Computed values

monoclinic ZrO2, Os_{Zr} defect, charge 0, spin 1, about C1 symmetry, nucleus: Zr with 7 O at 2.06 to 2.33 Å, 3.36 Å from the atom with the most spin / PBEsol on HSE06 geometries (remark: not checked against measurements) / ⁹¹Zr quadrupole coupling constant CQ -26.1 MHz